Compound, Space group, Theory, Result
Bi₂Mg, "Cmcm, orthorhombic", r2SCAN+rVV10, "electrons per atom (filled shells, Bi 6s) 1.9; band centre from the Fermi level (filled shells, Bi 6s) -11.10 eV; electrons per atom (filled shells, Bi 6p) 3.6; band centre from the Fermi level (filled shells, Bi 6p) -2.89 eV"
BiSn, "I4̄m2, tetragonal", r2SCAN+rVV10, "electrons per atom (filled shells, Bi 6p) 3.1; band centre from the Fermi level (filled shells, Bi 6p) -2.88 eV"
S₅Sb₂Sr₂, "Ima2, orthorhombic", r2SCAN+rVV10, "electrons per atom (filled shells, Sb 5s) 1.8; band centre from the valence band top (filled shells, Sb 5s) -9.07 eV; electrons per atom (filled shells, Sb 5p) 2.5; electrons per atom (filled shells, S 3p) 4.9; band centre from the valence band top (filled shells, S 3p) -3.06 eV"
Co₃GaNi₁₂, "P4/mmm, tetragonal", DFT (r2SCAN), "electrons per atom (filled shells, Ga 4p) 2.6; band centre from the Fermi level (filled shells, Ga 4p) -4.50 eV"
Gd3Rh2Ag, P4/mmm, DFT (r2SCAN), "electrons per atom (filled shells, Gd 5d) 2.1; band centre from the Fermi level (filled shells, Gd 5d) -2.38 eV; electrons per atom (filled shells, Gd 4f) 7.1; band centre from the Fermi level (filled shells, Gd 4f) -5.35 eV; electrons per atom (filled shells, Rh 4d) 8.4; band centre from the Fermi level (filled shells, Rh 4d) -2.49 eV"
C4H12F6N2Si, C2/c, r2SCAN+rVV10, "electrons per atom (filled shells, C 2p) 3.0; band centre from the valence band top (filled shells, C 2p) -3.32 eV; electrons per atom (filled shells, F 2p) 5.7; band centre from the valence band top (filled shells, F 2p) -1.76 eV"
Ba₄Bi₅Sn₂, "P2/m, monoclinic", r2SCAN+rVV10, "electrons per atom (filled shells, Bi 6s) 1.9; band centre from the Fermi level (filled shells, Bi 6s) -10.64 eV; electrons per atom (filled shells, Bi 6p) 3.8; band centre from the Fermi level (filled shells, Bi 6p) -2.10 eV"
AuCl₂Cs, "R3̄m, rhombohedral", r2SCAN+rVV10, "electrons per atom (filled shells, Cs 5p) 6.0; band centre from the valence band top (filled shells, Cs 5p) -6.71 eV; electrons per atom (filled shells, Au 5d) 9.6; band centre from the valence band top (filled shells, Au 5d) -1.49 eV; electrons per atom (filled shells, Cl 3p) 5.6; band centre from the valence band top (filled shells, Cl 3p) -2.09 eV"
MnTa₂Te₄, "C2/m, monoclinic", DFT (r2SCAN), "electrons per atom (filled shells, Mn 3d) 5.4; band centre from the Fermi level (filled shells, Mn 3d) -3.72 eV; electrons per atom (filled shells, Ta 5d) 4.1; band centre from the Fermi level (filled shells, Ta 5d) -2.42 eV; electrons per atom (filled shells, Te 5s) 1.8; band centre from the Fermi level (filled shells, Te 5s) -11.85 eV"
AsSb, "C2/m, monoclinic", r2SCAN+rVV10, "electrons per atom (filled shells, As 4p) 3.3; band centre from the Fermi level (filled shells, As 4p) -3.57 eV"
ZnCrO3, C2/c, r2SCAN+U, "electrons per atom (filled shells, Zn 3d) 9.9; band centre from the valence band top (filled shells, Zn 3d) -5.41 eV; electrons per atom (filled shells, Cr 3d) 3.9; band centre from the valence band top (filled shells, Cr 3d) -3.52 eV; electrons per atom (filled shells, O 2p) 5.0; band centre from the valence band top (filled shells, O 2p) -3.84 eV"
Ba3Ni2Sb4, C2/m, r2SCAN+rVV10, "electrons per atom (filled shells, Sb 5p) 4.2; band centre from the Fermi level (filled shells, Sb 5p) -2.48 eV"
PbBi2O6, P42/mnm, DFT (r2SCAN), "electrons per atom (filled shells, Bi 6p) 1.2; band centre from the Fermi level (filled shells, Bi 6p) -4.92 eV; electrons per atom (filled shells, O 2p) 4.9; band centre from the Fermi level (filled shells, O 2p) -3.41 eV"
La₃NP, "P2₁/m, monoclinic", r2SCAN+rVV10, "electrons per atom (filled shells, N 2p) 3.8; band centre from the Fermi level (filled shells, N 2p) -2.82 eV"
AgAsPt₅, "P4/mmm, tetragonal", DFT (r2SCAN), "electrons per atom (filled shells, Pt 5d) 9.0; band centre from the Fermi level (filled shells, Pt 5d) -2.99 eV; electrons per atom (filled shells, Ag 4d) 9.8; band centre from the Fermi level (filled shells, Ag 4d) -4.16 eV; electrons per atom (filled shells, As 4s) 1.6; band centre from the Fermi level (filled shells, As 4s) -12.66 eV"
VCoPdPt, I-4m2, DFT (r2SCAN), "electrons per atom (filled shells, V 3d) 3.8; band centre from the Fermi level (filled shells, V 3d) -2.15 eV; electrons per atom (filled shells, Co 3d) 7.7; band centre from the Fermi level (filled shells, Co 3d) -2.49 eV; electrons per atom (filled shells, Pd 4d) 9.2; band centre from the Fermi level (filled shells, Pd 4d) -3.72 eV"
LiC₅H₃O₂N₄·2H₂O, "P1, triclinic", r2SCAN+rVV10, "electrons per atom (filled shells, H 1s) 0.4; band centre from the valence band top (filled shells, H 1s) -7.74 eV"
Ga₃Rh₄V, "P4/mmm, tetragonal", DFT (r2SCAN), "electrons per atom (filled shells, V 3d) 3.7; band centre from the Fermi level (filled shells, V 3d) -1.80 eV; electrons per atom (filled shells, Rh 4d) 8.4; band centre from the Fermi level (filled shells, Rh 4d) -3.22 eV; electrons per atom (filled shells, Ga 4s) 1.0; band centre from the Fermi level (filled shells, Ga 4s) -8.06 eV"
Ba2Sn6Bi, P-3m1, DFT (r2SCAN), "electrons per atom (filled shells, Ba 5p) 6.0; band centre from the Fermi level (filled shells, Ba 5p) -14.33 eV; electrons per atom (filled shells, Sn 5s) 1.6; band centre from the Fermi level (filled shells, Sn 5s) -7.07 eV; electrons per atom (filled shells, Sn 5p) 2.8; band centre from the Fermi level (filled shells, Sn 5p) -2.76 eV"
Al₃Ge₂La₃Ru, "P6̄2m, hexagonal", DFT (r2SCAN), "electrons per atom (filled shells, La 5d) 2.2; band centre from the Fermi level (filled shells, La 5d) -2.37 eV; electrons per atom (filled shells, La 4f) 0.2; band centre from the Fermi level (filled shells, La 4f) -1.66 eV; electrons per atom (filled shells, Ru 4d) 7.4; band centre from the Fermi level (filled shells, Ru 4d) -2.00 eV"
GaS₃Te, "P2₁/c, monoclinic", r2SCAN+rVV10, "electrons per atom (filled shells, Ga 4s) 1.0; band centre from the valence band top (filled shells, Ga 4s) -7.85 eV; electrons per atom (filled shells, Ga 4p) 1.7; electrons per atom (filled shells, Te 5s) 1.9; band centre from the valence band top (filled shells, Te 5s) -11.51 eV; electrons per atom (filled shells, Te 5p) 3.3"
AgBa₂In₄Pt₃, "P4̄m2, tetragonal", DFT (r2SCAN), "electrons per atom (filled shells, Ba 5p) 6.0; band centre from the Fermi level (filled shells, Ba 5p) -13.64 eV; electrons per atom (filled shells, Pt 5d) 9.2; band centre from the Fermi level (filled shells, Pt 5d) -2.91 eV; electrons per atom (filled shells, Ag 4d) 9.8; band centre from the Fermi level (filled shells, Ag 4d) -5.28 eV"
CuGe₂O₈Y₂, "Cm, monoclinic", r2SCAN+U, "electrons per atom (filled shells, Y 4d) 1.1; band centre from the valence band top (filled shells, Y 4d) -3.07 eV; electrons per atom (filled shells, Cu 3d) 9.2; band centre from the valence band top (filled shells, Cu 3d) -3.16 eV; electrons per atom (filled shells, Ge 4s) 0.6; band centre from the valence band top (filled shells, Ge 4s) -7.24 eV"
Ca₃Fe₇MnO₂₄Sr₅, "Cm, monoclinic", r2SCAN+U, "electrons per atom (filled shells, Mn 3d) 4.8; band centre from the Fermi level (filled shells, Mn 3d) -4.00 eV; electrons per atom (filled shells, Fe 3d) 5.6; band centre from the Fermi level (filled shells, Fe 3d) -6.02 eV; electrons per atom (filled shells, O 2p) 5.1; band centre from the Fermi level (filled shells, O 2p) -2.62 eV"